Computed values

Within r2SCAN, Sr4Mn2V2O9 [Fmmm] is found to have a net magnetic moment of 0.3 μB per atom.